Simulation summary

Task: estimate the DFT-PBEsol result for chalcopyrite-type LiPN2 (5 GPa) (remark: without LO-TO splitting).
Answer: highest optical phonon frequency at Γ 1053 1/cm